Calculated properties

crystal  space group  case  functional  remark  result
amorphous In-Ga-Zn oxide (In:Ga:Zn = 1:2:1)  -  In atom (bonded to 5 O; 3.61 Å from the defect) at an O vacancy (charge +2; the missing O was bonded to 2 Ga and 1 Zn; nearest metals Ga at 2.5 Å, Zn at 2.7 Å, Ga at 2.7 Å, Ga at 2.9 Å and Ga at 3.1 Å)  r2SCAN  not checked against measurements; a learned potential made the glass; without the cell's charged background, about 0.2 eV higher per unit of positive charge; with the core hole its sign may differ  initial-state In 1s binding-energy shift (relative to its element's mean in the defect-free film) -0.39 eV; initial-state In 1s binding-energy shift (relative to the same atom without the defect) 0.03 eV
nitrogen dangling bond with three Al neighbours plus an added F atom, near the interface of an Al$_2$O$_3$ on Al$_{0.25}$Ga$_{0.75}$N(0001) stack  -  1.3 Å into the Al0.25Ga0.75N from interface 2, the N face, (000-1), of Al0.25Ga0.75N against Al2O3  HISS  one site in one model; shallow levels aren't counted; a lower structure may be missing; the passivant doesn't stay bonded at the defect; the defect moves or rebonds away from this site  stable charge with the Fermi level at the VBM of Al0.25Ga0.75N 0.00 e; stable charge with the Fermi level at the CBM of Al0.25Ga0.75N -2 e
m-HfO$_2$(-111) fluorinated to 18.3 F atoms/nm²  -  one impact of a neutral 75 eV Ar atom, incident along the normal, aimed at a point 0.1 Å from the highest Hf atom, on a line that passes 0.54 Å from F 1.8 Å above the top and 0.10 Å from Hf at the top, slab at 0 K, at the moment of the greatest force on the projectile  r²SCAN+rVV10 on r²SCAN geometries  not checked against measurements; one trajectory, not a mean  potential energy (relative to the slab at rest and the projectile far away) 22.23 eV
alpha-Al2O3  R-3c  Hf on Al's site next to interstitial H, net spin 1 μB at charge -1 and 0 μB at charge -2, in a metastable form at charge -1  r2SCAN  one vibration describes it poorly; such barriers missed their lab check, and real ones can be far lower  classical capture barrier from the configuration-coordinate curves (electron capture at charge -1) 0.11 eV; Marcus capture barrier (electron capture at charge -1) 0.06 eV
In-Ga-Zn oxide (amorphous, 2:3:1 metal atomic ratio)  -  O atom (bonded to 3 Ga at 1.87 to 1.98 Å), defect-free, quenched sample 5  LAK on r²SCAN geometries  such values missed their lab check; a learned potential made the glass  quadrupole coupling C_Q of ¹⁷O 3.76 MHz
GaAl$_7$N$_8$  Cm  substitutional rhenium on the aluminum site, an ordered alloy, on the 4b site with 4 N neighbours at a mean 1.89 Å  r²SCAN with HSE06 band edges  spin-orbit coupling matters here, and is left out; less sure for a partly filled d or f shell; a charge may not be stable; an unsure finite-size correction; the host's gap may be too narrow  transition level above valence band (+4/+3) 0.15 eV; transition level below conduction band (+4/+3) 5.08 eV
the reaction MoOF4* → MoF4* + O* on Mo(110) precovered with 10.7 CO per nm²  -  1.12 nm² cell  rev-vdW-DF2  this method missed its lab check on clean surfaces' barriers; a ligand has nearly left the adsorbed molecule; the barrier may be far too high, as the path may not begin at the reactant's lowest pose; the saddle has no imaginary mode on a rigid slab  activation barrier from the adsorbed reactant 0.64 eV
reaction of adsorbed Mo(NH$_2$)Br$_4$ with adsorbed H to produce adsorbed Mo(NH$_2$)Br$_3$ and HBr on the Mo/N-terminated (001) surface of β-Mo$_2$N  -  -  RPBE//rev-vdW-DF2  this method puts whole depositions too far uphill  reaction energy (each species adsorbed separately) 1.28 eV
β-Si$_3$N$_4$(0001) with F and NH coverages of 6.0 and 6.0 nm⁻²  -  one impact of a neutral 25 eV Ar atom, incident along the normal, on a line that passes 0.15 Å from H 0.7 Å above the top and 0.52 Å from N 0.2 Å below the top, slab at 0 K, depths below the host's highest atom, negative above it  r²SCAN molecular dynamics  one trajectory, not a mean  kinetic energy of the projectile (at 1.2 fs) 25.03 eV; kinetic energy of the projectile (at 7.1 fs) 24.96 eV; kinetic energy of the projectile (at 13 fs) 23.98 eV; kinetic energy of the projectile (at 19 fs) 18.74 eV; kinetic energy of the projectile (at 26.7 fs) 9.04 eV; kinetic energy of the projectile (at 27.6 fs) 8.09 eV
bare GaAs(110) surface with no adsorbates  -  band of the antisymmetric C-H stretch of CH3 bonded to N (the lower in wavenumber of 2 such; 2 modes per cell) at the reacting site after the step SiMe3(NMe2) → SiMe3* + NMe2*, 1.4 nm² cell  PBEsol  the product may have lower forms  mean length of the stretching bonds 1.113 Å
gas-phase dissociation AuMe3(PMe3) → AuMe3 + PMe3  -  -  CCSD(T)//ωB97X-D3(BJ)  not checked against measurements  bond dissociation energy at 0 K 1.85 eV
SiO$_2$ on Si$_{0.5}$Ge$_{0.5}$(001) with the in-plane lattice parameter of the Si$_{0.5}$Ge$_{0.5}$ fixed to that of Si  -  Si dangling bond (backed by two Si and one Ge, a centre of the Pb family) near the interface, 0.9 Å into the Si0.5Ge0.5 from interface 1, total charge 0, reaction: Si-H + HF → Si-F + H2  r2SCAN  one path at one site in one model; not checked against measurements  forward barrier 1.52 eV
reaction Ir(C2H4)2(acac)* → Ir(CH3C(O)CC(CH3)O)(C2H4)2* + H* on Ir(111) precovered with 2.5 acac per nm²  -  1.61 nm² cell, acac: acetylacetonate  RPBE//rev-vdW-DF2  the barrier may be far too high, as the path may not begin at the reactant's lowest pose; it binds differently on the clean surface  energy of the transition state less that on the clean surface, both relative to the gas 4.03 eV
amorphous In-Ga-Zn oxide (In:Ga:Zn = 1:4:1)  -  O atom (neighbours Ga at 1.82 Å (which has 4 O), Ga at 1.87 Å (5 O), Ga at 2.03 Å (5 O); 2.81 Å from the defect) at an O vacancy (charge 0; the missing O was bonded to 1 In and 2 Ga; nearest metals Ga at 1.8 Å, In at 1.8 Å, Ga at 2.6 Å, Ga at 3.3 Å and Ga at 3.3 Å), 1 eV broadening, energy scale calibrated to ZnO's measured peak  r²SCAN with a full core hole  such values missed their lab check; a learned potential made the glass  onset of the O K-edge absorption (where the cross-section reaches 0.25 Mb) 532.52 eV; centroid of the O K-edge absorption (over 528 to 548 eV) 538.82 eV; peak energy of the O K-edge absorption (1st of 3 peaks) 535.4 eV; peak energy of the O K-edge absorption (2nd of 3 peaks) 538.2 eV; peak energy of the O K-edge absorption (3rd of 3 peaks) 540.5 eV
reaction Cu(Me-amd)* → Cu* + Me-amd* on Al-terminated θ-CuAl2(001) precovered with 6.2 C2H5 per nm²  -  1.46 nm² cell, Me-amd: N,N'-dimethylacetamidinate  harmonic transition-state theory on r²SCAN+rVV10//rev-vdW-DF2  the same calculation in rev-vdW-DF2 missed its lab check on clean surfaces' barriers; the layer has a lower arrangement that the search missed; the barrier may be far too high, as the path may not begin at the reactant's lowest pose; the saddle has no imaginary mode on a rigid slab; the surface itself rearranges; may be too fast, as any rise to the separated fragments isn't counted  log10 of the reaction probability per collision from the gas (300 °C, if the layer doesn't block it) 0.0
SiHCl$_2$ adsorbed on the Br-precovered (6.4 nm⁻²), Si-terminated (112) surface of tetragonal WSi$_2$  -  1.24 nm² cell  RPBE//rev-vdW-DF2  the same calculation in rev-vdW-DF2 missed its lab check on clean surfaces; the surface itself rearranges; the layer rearranges into a higher form than its reference, and a lower one may exist; an adsorbed state may be short-lived; the layer has a lower arrangement that the search missed  change in adsorption energy from the clean surface (positive if weaker) 1.90 eV